First-principles data

r2SCAN+rVV10 run on GeAsSe (Pnna) finished: static dielectric constant κ = 10.8
HSEsol run on K2HgSnSe4 (I-42m) finished: static dielectric constant κ = 10.3
B3LYP run on CuMg2GaS4 (Pmn2_1) finished: static dielectric constant κ = 7.6
r2SCANh run on wolframite-type MgWO4 finished: static dielectric constant κ = 13.1; vs expt.: static permittivity = 18 (298 K, eps22 component, 5-500 kHz)
HSEsol run on Mg2CdSe3 (Cc) finished: static dielectric constant κ = 7.4
r2SCANh run on BaTe3 (P-421m) finished: static dielectric constant κ = 18.2
HSE run on LuO(OH) (P2_1/m) finished: static dielectric constant κ = 18.2
r2SCANh run on Ca2Ge2As3P (C2) finished: static dielectric constant κ = 22.5
r2SCANh run on rock-salt YN (Fm-3m) finished: static dielectric constant κ = 67.2
r²SCAN run on Sc2O2S (P-3m1) finished: static dielectric constant κ = 17.9
PBE0 run on K2Cd2Si2O7 (C2221) finished: static dielectric constant κ = 7.2
HSEsol run on Zn2SiTe4 (I-42m) finished: static dielectric constant κ = 9.9
r²SCAN run on Mg5ZnO6 (C2/m) finished: static dielectric constant κ = 11.4
r²SCAN run on CaLu2O4 (Pnma) finished: static dielectric constant κ = 27.2
r²SCAN run on SrAu2O4 (I4_1/a) finished: static dielectric constant κ = 9.6
r2SCAN, with HSE06's ε∞ run on SrLaMgRuO6 (Pc) finished: static dielectric constant κ = 21.5
r²SCAN run on Rb2CdSnO4 (I-4) finished: static dielectric constant κ = 10.6
HSE run on Na5InO4 (Pmmn) finished: static dielectric constant κ = 6.6
PBEsol+U run on InCr3Tc2Se8 (R-3m) finished: static dielectric constant κ = 26.0
r2SCAN+U, with HSE06's ε∞ run on pyrophanite (MnTiO3) (R-3) finished: static dielectric constant κ = 21.2; vs expt.: static permittivity = 20.4 (ceramic, at microwave frequency)
r²SCAN run on αII-VO(PO4) finished: static dielectric constant κ = 11.6
r²SCAN run on orthorhombic SrSnO3 (Pnma) finished: static dielectric constant κ = 15.9; vs expt.: static permittivity = 18 (perovskite, ceramic, 293 K, at 1 MHz)
HSEsol run on Ba3SeO6 (C2/m) finished: static dielectric constant κ = 17.8
r2SCAN+rVV10 run on stannite-type Cu2ZnSiTe4 finished: static dielectric constant κ = 12.7